Relaxed structures from a DFT study of interstitial Si near the interface of SiO2 on Si(001) (model 3)

They can include metastable forms and reference structures, such as a clean host or a free molecule. Learned potentials proposed many of the starting structures, and made any amorphous part.

A periodic cell (H6O69Si134, charge +2), relaxed in r2SCAN:
209
Lattice="10.8886 0 0 0 10.8886 0 0.5359 0.1607 30.0152" pbc="T T T"
O 2.831 8.202 0.146
O 8.346 2.715 0.239
Si 1.676 7.117 0.617
Si 3.947 9.324 0.632
Si 1.308 1.299 0.727
Si 4.401 4.126 0.65
Si 7.267 1.586 0.782
Si 9.463 3.781 0.831
Si 7.466 7.387 0.769
Si 9.15 9.111 0.75
Si 2.824 5.422 1.863
Si 5.592 8.217 1.946
Si 2.849 0.043 1.976
Si 8.347 5.528 1.962
Si 0.104 8.222 1.972
Si 5.692 2.791 2.061
Si 8.309 10.856 2.1
Si 0.061 2.625 2.185
Si 4.245 1.397 3.332
Si 1.5 4.093 3.334
Si 4.237 6.771 3.268
Si 7.006 4.178 3.4
Si 9.73 6.799 3.378
Si 1.472 9.577 3.351
Si 6.854 9.572 3.413
Si 9.643 1.272 3.522
Si 2.865 8.159 4.638
Si 2.871 2.743 4.699
Si 0.172 5.44 4.743
Si 5.575 5.476 4.725
Si 8.292 8.172 4.693
Si 5.545 0.047 4.768
Si 8.305 2.743 4.76
Si 0.158 10.852 4.82
Si 1.516 1.379 6.095
Si 6.929 1.397 6.112
Si 4.226 4.099 6.079
Si 9.691 4.079 6.102
Si 1.533 6.82 6.068
Si 6.943 6.827 6.086
Si 4.186 9.522 6.064
Si 9.644 9.498 6.113
Si 8.307 5.441 7.432
Si 2.874 5.46 7.447
Si 0.142 8.145 7.439
Si 5.568 8.187 7.437
Si 2.848 10.884 7.443
Si 0.149 2.718 7.467
Si 5.575 2.748 7.457
Si 8.297 10.9 7.452
Si 4.211 1.37 8.783
Si 9.662 1.359 8.83
Si 1.516 4.082 8.805
Si 6.953 4.091 8.816
Si 4.229 6.82 8.823
Si 9.679 6.781 8.794
Si 1.482 9.522 8.804
Si 6.921 9.548 8.806
Si 8.295 8.148 10.112
Si 2.879 2.724 10.162
Si 8.297 2.725 10.195
Si 11.035 5.42 10.158
Si 5.599 5.451 10.174
Si 2.847 8.18 10.18
Si 5.551 10.922 10.154
Si 11.023 10.872 10.178
Si 1.527 1.351 11.509
Si 6.881 1.384 11.544
Si 4.245 4.083 11.535
Si 9.686 4.081 11.547
Si 1.505 6.767 11.523
Si 6.969 6.809 11.525
Si 9.629 9.484 11.488
Si 4.197 9.581 11.529
Si 10.962 8.082 12.833
Si 5.589 8.208 12.816
Si 8.217 10.824 12.805
Si 11.073 2.7 12.858
Si 2.905 5.436 12.899
Si 8.328 5.452 12.912
Si 2.851 10.922 12.946
Si 5.558 2.759 12.975
Si 9.619 1.286 14.047
Si 1.431 9.436 14.127
Si 1.561 4.043 14.247
Si 4.279 6.884 14.204
Si 6.978 4.134 14.315
Si 9.668 6.778 14.332
Si 6.895 9.505 14.262
Si 4.199 1.407 14.381
Si 10.89 10.745 15.395
Si 8.402 2.662 15.489
Si 2.81 8.172 15.516
Si 11.09 5.378 15.608
Si 5.757 5.703 15.638
Si 8.287 8.185 15.662
Si 5.577 10.889 15.663
Si 3.032 2.947 15.782
O 1.053 0.905 16.104
Si 7.286 1.134 16.848
Si 10.088 3.634 16.805
Si 4.167 4.643 16.858
Si 1.771 6.575 16.885
Si 4.002 9.624 16.885
Si 9.411 9.764 16.938
Si 6.889 7.097 17.23
Si 0.818 1.997 17.272
O 2.332 2.599 17.294
O 2.995 5.628 17.447
O 8.345 10.922 17.462
H 3.121 10.54 17.668
H 9.584 4.02 18.146
O 6.764 2.061 18.156
O 4.954 4.094 18.246
O 1.066 7.224 18.211
O 9.973 9.018 18.305
Si 5.359 8.501 18.367
O 0.35 1.15 18.576
Si 6.237 3.397 18.806
O 9.557 6.459 19.017
Si 10.638 7.703 18.983
Si 7.979 6.149 19.17
O 6.025 9.749 19.25
O 7.489 4.441 19.338
O 4.718 7.502 19.528
Si 10.97 1.141 20.156
O 5.994 3.026 20.434
O 9.37 1.05 20.493
O 11.07 8.077 20.496
O 4.716 0.759 20.723
O 0.709 2.514 20.721
Si 5.685 10.336 20.714
O 7.732 6.435 20.793
O 0.75 10.7 20.803
O 3.327 2.973 20.944
Si 7.736 3.54 21.05
Si 4.463 7.681 21.115
Si 4.704 2.258 21.261
O 1.587 4.898 21.42
O 7.063 10.829 21.381
O 2.961 7.245 21.483
O 4.87 9.198 21.535
Si 10.982 9.37 21.462
Si 1.83 3.292 21.569
Si 8.634 0.163 21.651
O 9.392 9.632 21.725
O 5.439 6.703 21.974
Si 6.941 6.26 22.195
Si 2.297 6.034 22.334
O 6.906 4.528 22.407
O 5.239 2.491 22.767
O 0.839 9.1 22.857
O 8.759 0.955 23.045
O 1.717 2.719 23.066
O 3.486 5.239 23.1
O 1.313 6.609 23.462
O 7.594 6.893 23.485
Si 6.178 3.476 23.641
H 2.073 3.187 23.83
Si 0.637 7.978 24.007
O 9.961 7.675 24.157
O 7.284 2.613 24.381
Si 8.139 1.206 24.512
O 5.399 4.467 24.597
Si 3.917 5.167 24.653
Si 8.568 7.211 24.775
O 7.19 10.843 24.924
O 2.808 4.197 25.311
O 4.057 6.623 25.292
O 1.256 8.463 25.392
O 9.358 1.466 25.514
O 8.711 5.812 25.567
O 7.991 8.416 25.678
O 5.466 8.848 25.711
H 2.719 10.504 25.707
Si 6.895 9.591 25.947
O 0.775 2.725 26.143
Si 4.562 7.689 26.424
Si 2.1 9.39 26.435
Si 2.057 3.584 26.628
Si 10.19 2.251 26.665
O 9.362 3.608 26.997
O 3.264 8.418 27.047
Si 8.978 5.184 27.051
O 3.128 2.621 27.342
O 5.288 4.162 27.398
O 6.948 10.213 27.431
O 5.425 6.834 27.496
O 1.651 4.824 27.56
O 1.109 9.972 27.562
O 5.388 1.457 27.727
O 10.195 6.035 27.714
O 10.381 1.195 27.87
O 7.603 5.347 27.864
Si 4.58 2.825 28.026
Si 6.015 5.447 28.111
Si 6.159 0.252 28.512
Si 0.603 5.539 28.572
Si 11.039 10.774 28.595
O 9.924 9.755 29.183
O 1.398 6.739 29.294
H 7.709 7.318 29.349
O 5.107 10.197 29.297
O 7.221 0.954 29.488
O 4.436 3.12 29.604
O 10.944 4.431 29.599
H 2.362 2.4 29.746
O 5.732 5.38 29.703
O 0.975 0.351 29.892

A periodic cell (H6O69Si134, charge +1, net moment 1 μB), relaxed in r2SCAN:
209
Lattice="10.8886 0 0 0 10.8886 0 0.5359 0.1607 30.0152" pbc="T T T"
O 2.805 8.14 0.134
O 8.313 2.651 0.231
Si 4.428 4.015 0.617
Si 1.661 7.03 0.578
Si 3.928 9.253 0.624
Si 1.293 1.232 0.701
Si 9.146 9.034 0.743
Si 7.257 1.5 0.772
Si 9.428 3.729 0.805
Si 7.45 7.324 0.763
Si 2.848 5.358 1.819
Si 5.581 8.166 1.943
Si 8.324 5.469 1.961
Si 0.099 8.142 1.956
Si 2.835 10.875 1.963
Si 0.053 2.585 2.149
Si 5.677 2.695 2.063
Si 8.318 10.793 2.091
Si 4.223 1.334 3.339
Si 1.5 4.053 3.303
Si 4.222 6.723 3.257
Si 1.452 9.523 3.335
Si 6.976 4.122 3.39
Si 9.713 6.746 3.375
Si 6.845 9.531 3.407
Si 9.638 1.239 3.505
Si 2.854 8.122 4.631
Si 2.858 2.71 4.691
Si 0.174 5.402 4.731
Si 5.561 5.437 4.721
Si 8.285 8.137 4.69
Si 8.296 2.709 4.753
Si 0.149 10.819 4.807
Si 5.539 10.895 4.773
Si 1.5 1.353 6.091
Si 6.917 1.375 6.115
Si 4.207 4.074 6.08
Si 9.682 4.054 6.095
Si 1.519 6.795 6.068
Si 6.929 6.801 6.081
Si 4.173 9.491 6.066
Si 9.63 9.479 6.111
Si 8.302 5.43 7.428
Si 0.134 8.136 7.441
Si 5.561 8.168 7.44
Si 2.84 10.871 7.443
Si 0.14 2.703 7.468
Si 5.566 2.737 7.465
Si 2.865 5.446 7.454
Si 8.289 10.888 7.459
Si 4.194 1.365 8.791
Si 9.649 1.361 8.84
Si 1.5 4.077 8.813
Si 6.942 4.099 8.822
Si 4.218 6.817 8.833
Si 9.664 6.781 8.798
Si 1.469 9.524 8.811
Si 6.905 9.544 8.812
Si 8.287 8.157 10.123
Si 2.868 2.729 10.177
Si 8.29 2.745 10.204
Si 11.024 5.429 10.166
Si 5.595 5.465 10.193
Si 2.842 8.191 10.187
Si 5.54 10.928 10.165
Si 11.018 10.886 10.193
Si 1.511 1.373 11.543
Si 6.863 1.415 11.543
Si 4.232 4.099 11.548
Si 1.496 6.785 11.527
Si 9.614 9.509 11.498
Si 9.675 4.106 11.569
Si 6.96 6.839 11.552
Si 4.182 9.598 11.55
Si 10.962 8.115 12.835
Si 8.204 10.874 12.804
Si 11.062 2.737 12.897
Si 2.896 5.464 12.908
Si 8.324 5.487 12.942
Si 5.582 8.247 12.852
Si 5.55 2.787 12.995
Si 2.85 10.952 12.979
Si 9.582 1.334 14.076
Si 1.419 9.465 14.149
Si 4.276 6.894 14.222
Si 1.56 4.093 14.283
Si 6.961 4.172 14.34
Si 9.67 6.839 14.347
Si 6.873 9.603 14.277
Si 4.191 1.455 14.425
Si 10.877 10.799 15.405
Si 8.374 2.715 15.538
Si 2.819 8.201 15.521
Si 11.095 5.446 15.641
Si 8.283 8.293 15.623
Si 5.581 0.092 15.744
Si 5.747 5.73 15.673
Si 3.039 3.009 15.835
O 1.04 0.967 16.098
Si 10.073 3.705 16.817
Si 1.806 6.619 16.922
Si 3.988 9.665 16.895
Si 9.391 9.852 16.943
Si 7.272 1.264 17.006
Si 4.21 4.657 16.973
Si 6.917 7.179 17.149
Si 0.784 2.057 17.268
O 2.304 2.644 17.322
O 8.351 0.124 17.508
O 3.016 5.662 17.499
H 3.073 10.558 17.663
H 9.572 4.057 18.165
O 1.116 7.325 18.223
O 6.842 2.187 18.344
O 4.972 4.087 18.343
Si 5.394 8.536 18.323
O 9.98 9.077 18.269
O 11.15 1.216 18.558
O 9.608 6.491 18.899
Si 10.64 7.758 18.949
Si 6.337 3.572 18.987
Si 7.994 6.296 19.069
O 6.094 9.806 19.148
O 7.474 4.709 19.213
O 4.808 7.549 19.518
Si 10.877 1.278 20.141
O 4.681 0.887 20.361
O 9.29 1.242 20.533
O 7.724 7.062 20.512
O 11.023 8.17 20.468
Si 5.65 10.475 20.545
O 0.621 2.676 20.633
O 5.912 3.216 20.64
O 0.642 10.831 20.8
O 3.216 3.027 20.894
Si 4.574 7.798 21.105
Si 4.561 2.248 21.193
O 6.963 0.136 21.301
O 1.592 5.032 21.41
O 4.807 9.383 21.398
Si 10.869 9.474 21.408
Si 1.742 3.411 21.519
O 3.091 7.3 21.486
Si 8.535 0.286 21.613
O 9.273 9.74 21.612
Si 7.255 3.501 21.899
Si 7.214 6.658 22.006
O 5.636 6.99 22.032
O 7.465 5.066 22.086
Si 2.38 6.118 22.326
O 4.845 2.054 22.778
O 0.681 9.194 22.819
O 1.547 2.821 23
O 8.635 0.955 23.08
O 3.536 5.249 23.067
O 7.923 7.235 23.337
O 1.419 6.755 23.448
Si 5.957 2.839 23.711
H 1.93 3.239 23.781
Si 0.744 8.115 24.013
O 5.265 4.036 24.538
O 10.167 7.745 24.533
Si 8.065 0.896 24.592
Si 3.937 4.97 24.603
O 6.816 1.943 24.727
Si 8.704 7.153 24.777
O 7.429 10.333 24.884
O 2.695 4.123 25.224
O 1.578 8.766 25.204
O 8.796 5.635 25.373
O 4.191 6.356 25.361
O 9.297 1.313 25.532
O 5.483 8.644 25.775
O 7.985 8.045 25.925
Si 6.952 9.288 26.032
O 0.773 2.57 26.117
H 3.08 10.553 26.159
Si 4.581 7.478 26.471
Si 2.277 9.383 26.524
Si 10.178 2.115 26.631
Si 2.044 3.466 26.567
O 9.379 3.494 26.939
Si 9.024 5.08 26.9
O 3.259 8.19 27.069
O 3.177 2.541 27.241
O 5.371 4.039 27.382
O 6.955 10.089 27.438
O 1.659 4.665 27.567
O 10.246 5.935 27.565
O 5.422 6.705 27.616
O 1.146 9.841 27.59
O 5.39 1.345 27.726
O 7.665 5.294 27.736
O 10.393 1.077 27.854
Si 4.603 2.731 27.981
Si 6.101 5.315 28.101
Si 0.596 5.447 28.507
Si 6.161 11.03 28.5
Si 11.054 10.664 28.586
O 9.928 9.654 29.173
O 1.39 6.642 29.252
H 7.701 7.245 29.343
O 5.093 10.102 29.285
O 7.215 0.848 29.488
O 4.405 3.049 29.557
O 10.865 4.397 29.555
H 2.334 2.306 29.685
O 5.893 5.187 29.706
O 0.959 0.259 29.902

A periodic cell (H6O69Si134), relaxed in r2SCAN:
209
Lattice="10.8886 0 0 0 10.8886 0 0.5359 0.1607 30.0152" pbc="T T T"
O 2.797 8.154 0.129
O 8.295 2.668 0.236
Si 4.455 4.025 0.616
Si 1.65 7.044 0.559
Si 3.929 9.263 0.61
Si 1.293 1.255 0.695
Si 9.149 9.049 0.739
Si 7.255 1.502 0.773
Si 9.401 3.757 0.803
Si 7.45 7.342 0.762
Si 2.855 5.373 1.796
Si 5.578 8.182 1.937
Si 2.839 10.893 1.949
Si 8.311 5.489 1.972
Si 0.099 8.154 1.951
Si 0.051 2.616 2.131
Si 5.683 2.702 2.071
Si 8.325 10.806 2.092
Si 4.219 6.738 3.247
Si 4.22 1.347 3.337
Si 1.503 4.075 3.288
Si 1.455 9.541 3.323
Si 6.973 4.136 3.397
Si 9.712 6.763 3.373
Si 6.846 9.547 3.401
Si 9.645 1.263 3.494
Si 2.855 8.14 4.622
Si 2.854 2.728 4.681
Si 8.302 2.727 4.75
Si 0.178 5.419 4.722
Si 5.554 5.454 4.717
Si 8.284 8.155 4.686
Si 0.152 10.839 4.796
Si 5.54 10.91 4.768
Si 1.5 1.372 6.083
Si 6.918 1.392 6.106
Si 4.202 4.091 6.074
Si 9.686 4.073 6.089
Si 1.52 6.814 6.059
Si 6.927 6.818 6.074
Si 4.173 9.507 6.059
Si 9.631 9.5 6.101
Si 8.303 5.448 7.42
Si 2.863 5.465 7.447
Si 0.134 8.155 7.431
Si 5.561 8.186 7.434
Si 2.842 10.889 7.434
Si 0.141 2.721 7.462
Si 5.566 2.755 7.454
Si 8.29 10.907 7.451
Si 4.196 1.385 8.781
Si 9.648 1.379 8.832
Si 1.5 4.097 8.806
Si 6.942 4.117 8.812
Si 4.217 6.835 8.825
Si 9.664 6.801 8.789
Si 1.47 9.542 8.801
Si 6.905 9.564 8.804
Si 8.285 8.176 10.114
Si 5.541 0.06 10.157
Si 2.871 2.75 10.166
Si 8.289 2.763 10.195
Si 5.595 5.483 10.183
Si 11.023 5.45 10.159
Si 2.843 8.211 10.179
Si 11.018 10.903 10.181
Si 1.515 1.39 11.524
Si 6.862 1.436 11.537
Si 4.233 4.121 11.539
Si 1.495 6.807 11.519
Si 6.957 6.858 11.542
Si 9.613 9.528 11.488
Si 4.184 9.618 11.542
Si 9.672 4.126 11.559
Si 10.959 8.137 12.828
Si 5.581 8.266 12.845
Si 8.203 10.89 12.794
Si 11.066 2.753 12.874
Si 2.897 5.487 12.9
Si 8.319 5.506 12.931
Si 2.849 0.085 12.967
Si 5.551 2.812 12.988
Si 9.589 1.352 14.053
Si 1.416 9.489 14.14
Si 4.275 6.917 14.219
Si 1.56 4.105 14.262
Si 6.957 4.201 14.337
Si 9.666 6.858 14.336
Si 6.88 9.611 14.271
Si 4.19 1.476 14.411
Si 10.872 10.821 15.401
Si 8.383 2.732 15.506
Si 2.808 8.222 15.513
Si 11.089 5.452 15.614
Si 8.288 8.3 15.63
Si 5.585 0.11 15.718
Si 5.753 5.771 15.673
Si 3.04 3.037 15.82
O 1.022 1.005 16.085
Si 10.059 3.729 16.812
Si 1.782 6.631 16.906
Si 3.975 9.701 16.87
Si 9.394 9.867 16.945
Si 7.275 1.289 16.971
Si 4.215 4.684 16.963
Si 6.926 7.206 17.171
Si 0.778 2.084 17.272
O 2.298 2.673 17.299
O 8.344 0.137 17.477
O 2.999 5.681 17.463
H 3.053 10.61 17.609
H 9.539 4.126 18.138
O 6.848 2.234 18.242
O 1.054 7.304 18.199
O 4.971 4.106 18.292
Si 5.377 8.565 18.288
O 9.985 9.113 18.281
O 11.159 1.234 18.558
Si 6.307 3.558 19.022
O 9.537 6.569 19.012
Si 10.618 7.783 18.977
O 7.433 4.734 19.158
Si 7.915 6.33 19.217
O 6.034 9.809 19.16
O 4.799 7.504 19.413
Si 10.956 1.269 20.159
O 5.889 3.075 20.503
O 11.079 8.198 20.472
O 9.383 1.228 20.597
O 0.735 2.641 20.645
O 4.712 0.691 20.725
Si 5.733 10.331 20.666
O 0.76 10.823 20.779
Si 4.767 7.545 21.037
O 3.317 2.869 21.058
Si 4.762 2.216 21.285
O 7.119 10.846 21.277
Si 11.015 9.486 21.444
O 1.715 4.932 21.454
O 3.273 7.149 21.492
O 5.126 9.069 21.494
Si 1.853 3.308 21.592
Si 8.626 0.271 21.675
O 8.6 5.369 21.73
O 5.864 6.523 21.686
Si 7.512 6.599 21.704
O 9.447 9.77 21.769
Si 2.498 6.026 22.348
Si 8.842 4.018 22.647
O 0.9 9.169 22.815
O 5.183 2.215 22.855
O 8.59 1.004 23.11
O 1.56 2.746 23.073
O 7.255 3.846 23.067
O 3.63 5.188 23.145
O 7.79 7.23 23.231
O 1.519 6.708 23.432
H 1.927 3.184 23.849
Si 6.138 3.029 23.878
Si 0.781 8.041 23.965
O 10.135 7.689 24.26
Si 8.066 0.936 24.633
Si 8.662 7.17 24.613
Si 3.955 4.966 24.698
O 5.274 4.057 24.767
O 6.901 2.026 24.893
O 7.388 10.381 24.884
O 2.673 4.151 25.287
O 8.781 5.67 25.293
O 1.438 8.601 25.31
O 4.133 6.386 25.429
O 9.355 1.246 25.558
O 8.031 8.083 25.808
O 5.503 8.636 25.804
Si 6.972 9.296 26.003
H 2.963 10.516 25.97
O 0.789 2.563 26.169
Si 4.574 7.504 26.511
Si 2.22 9.367 26.496
Si 10.177 2.124 26.634
Si 2.055 3.462 26.614
Si 9.022 5.11 26.816
O 9.362 3.516 26.865
O 3.272 8.266 27.102
O 3.201 2.539 27.272
O 5.403 4.039 27.434
O 6.992 10.066 27.439
O 10.268 5.94 27.48
O 1.673 4.638 27.645
O 1.151 9.909 27.591
O 5.414 1.337 27.738
O 7.679 5.345 27.684
O 5.404 6.717 27.663
O 10.373 1.134 27.911
Si 4.631 2.724 27.999
Si 6.126 5.333 28.109
Si 0.574 5.47 28.488
Si 6.19 11.012 28.488
Si 11.046 10.703 28.595
O 1.358 6.675 29.239
O 9.931 9.671 29.172
H 7.71 7.255 29.341
O 5.115 10.089 29.274
O 7.23 0.831 29.497
O 10.789 4.464 29.545
O 4.431 3.039 29.581
H 2.331 2.317 29.667
O 5.948 5.185 29.721
O 0.948 0.271 29.926

A periodic cell (H6O69Si134), relaxed in r2SCAN:
209
Lattice="10.8886 0 0 0 10.8886 0 0.5359 0.1607 30.0152" pbc="T T T"
O 2.827 8.189 0.146
O 8.331 2.699 0.248
Si 4.428 4.081 0.641
Si 1.678 7.093 0.606
Si 3.951 9.308 0.622
Si 1.3 1.287 0.722
Si 7.272 1.547 0.781
Si 9.441 3.768 0.846
Si 7.463 7.371 0.773
Si 9.158 9.082 0.757
Si 2.841 5.401 1.841
Si 5.59 8.208 1.946
Si 2.85 0.035 1.964
Si 8.332 5.515 1.976
Si 0.11 8.196 1.974
Si 5.696 2.753 2.068
Si 8.323 10.836 2.104
Si 0.057 2.618 2.184
Si 4.236 1.384 3.336
Si 1.5 4.093 3.322
Si 4.23 6.763 3.261
Si 1.468 9.573 3.343
Si 6.991 4.164 3.405
Si 9.723 6.791 3.383
Si 6.85 9.569 3.412
Si 9.641 1.27 3.527
Si 2.86 8.159 4.634
Si 2.864 2.745 4.694
Si 0.173 5.439 4.741
Si 5.564 5.474 4.724
Si 8.288 8.174 4.694
Si 5.54 0.044 4.769
Si 8.3 2.744 4.766
Si 0.157 10.853 4.818
Si 1.506 1.389 6.094
Si 6.915 1.403 6.114
Si 4.211 4.107 6.078
Si 9.685 4.089 6.103
Si 1.523 6.83 6.067
Si 6.931 6.835 6.082
Si 4.177 9.526 6.064
Si 9.635 9.509 6.112
Si 2.864 5.474 7.448
Si 8.298 5.46 7.43
Si 0.134 8.163 7.438
Si 5.56 8.198 7.437
Si 2.84 10.899 7.439
Si 0.141 2.732 7.469
Si 5.56 2.762 7.457
Si 8.288 10.914 7.453
Si 4.189 1.393 8.785
Si 9.646 1.384 8.831
Si 1.5 4.108 8.807
Si 6.939 4.114 8.809
Si 4.217 6.839 8.824
Si 9.661 6.813 8.792
Si 1.47 9.547 8.803
Si 6.905 9.569 8.806
Si 5.539 0.065 10.149
Si 8.28 8.18 10.121
Si 2.857 2.751 10.17
Si 8.282 2.759 10.192
Si 5.59 5.473 10.173
Si 11.016 5.457 10.152
Si 2.838 8.209 10.175
Si 11.009 10.902 10.177
Si 1.489 1.391 11.523
Si 6.861 1.427 11.538
Si 4.229 4.112 11.534
Si 9.662 4.131 11.543
Si 1.481 6.81 11.514
Si 6.958 6.83 11.528
Si 9.607 9.536 11.495
Si 4.189 9.613 11.522
Si 10.938 8.129 12.831
Si 5.585 8.24 12.805
Si 8.197 10.888 12.813
Si 2.837 0.072 12.932
Si 11.026 2.756 12.868
Si 2.885 5.481 12.876
Si 8.315 5.485 12.935
Si 5.552 2.802 12.982
Si 9.539 1.397 14.09
Si 1.399 9.5 14.115
Si 1.54 4.096 14.229
Si 4.271 6.907 14.173
Si 6.908 9.528 14.248
Si 9.646 6.845 14.347
Si 4.184 1.438 14.368
Si 6.944 4.191 14.35
Si 10.849 10.843 15.357
Si 2.799 8.21 15.454
Si 8.306 2.724 15.622
Si 11.087 5.443 15.602
Si 5.769 5.81 15.632
Si 5.552 10.883 15.616
Si 3.028 3.01 15.743
Si 8.256 8.222 15.701
O 0.994 0.991 16.105
Si 10.069 3.735 16.831
Si 4.215 4.668 16.827
Si 3.986 9.624 16.846
Si 7.159 1.113 16.937
Si 1.81 6.623 16.858
Si 9.418 9.846 16.898
O 2.321 2.674 17.248
Si 0.805 2.083 17.283
Si 6.971 7.066 17.294
O 3.016 5.652 17.389
O 8.315 10.947 17.455
H 3.077 10.566 17.562
O 4.954 4.014 18.125
O 6.433 1.79 18.242
H 9.679 4.249 18.199
O 1.179 7.328 18.186
O 10.215 9.269 18.219
Si 5.383 8.522 18.312
O 0.385 1.259 18.616
Si 6.033 3.183 18.953
Si 10.852 7.987 18.988
O 7.392 4.031 19.205
O 9.672 6.896 19.217
O 5.839 9.86 19.192
O 4.743 7.497 19.45
Si 8.083 7.297 19.574
Si 10.939 1.341 20.187
Si 8.663 4.29 20.187
O 5.428 2.946 20.413
O 0.531 8.454 20.429
O 9.339 1.183 20.475
O 0.567 2.773 20.68
Si 5.684 10.293 20.74
O 8.019 5.871 20.847
O 0.797 0.142 20.988
O 4.577 0.557 21.008
Si 4.692 7.55 21.062
O 7.096 10.857 21.268
O 1.725 4.988 21.368
Si 4.544 2.107 21.452
O 3.041 2.645 21.489
O 3.178 7.247 21.525
Si 11.103 9.609 21.505
Si 8.63 0.237 21.599
O 5.185 8.999 21.585
Si 1.628 3.393 21.712
O 5.644 6.43 21.747
O 9.487 9.751 21.673
Si 7.067 5.899 22.231
Si 2.43 6.076 22.331
O 7.016 4.342 22.685
O 5.247 2.33 22.899
O 0.861 9.233 22.93
O 8.71 0.981 23.029
O 3.537 5.223 23.15
O 1.035 3.136 23.191
O 1.406 6.706 23.402
O 7.655 6.825 23.411
Si 6.21 3.343 23.705
H 1.57 3.366 23.957
Si 0.672 8.02 23.983
O 10.005 7.655 24.134
Si 8.146 1.134 24.528
O 7.227 2.467 24.594
O 5.355 4.279 24.706
Si 3.949 5.067 24.69
Si 8.607 7.127 24.7
O 7.281 10.697 24.92
O 2.752 4.186 25.341
O 4.104 6.521 25.36
O 1.26 8.451 25.412
O 9.411 1.357 25.509
O 8.786 5.729 25.506
O 8.005 8.27 25.685
O 5.491 8.775 25.747
H 2.765 10.465 25.75
Si 6.947 9.479 25.944
O 0.806 2.648 26.192
Si 4.587 7.617 26.452
Si 2.129 9.344 26.451
Si 10.201 2.177 26.652
Si 2.083 3.522 26.655
O 9.379 3.539 26.987
Si 9.017 5.124 26.993
O 3.281 8.355 27.063
O 3.185 2.562 27.331
O 5.343 4.116 27.433
O 6.991 10.131 27.434
O 5.443 6.798 27.566
O 1.153 9.934 27.599
O 5.442 1.408 27.733
O 1.696 4.722 27.653
O 10.243 5.968 27.663
O 7.654 5.33 27.829
O 10.381 1.143 27.89
Si 4.629 2.775 28.022
Si 6.072 5.406 28.12
Si 6.202 0.186 28.494
Si 0.617 5.496 28.573
Si 11.054 10.732 28.602
O 9.941 9.705 29.189
O 1.395 6.718 29.287
O 5.128 10.156 29.287
H 7.716 7.297 29.353
O 7.251 0.885 29.496
O 4.456 3.069 29.606
O 10.918 4.44 29.631
H 2.344 2.38 29.725
O 5.817 5.311 29.722
O 0.964 0.321 29.918
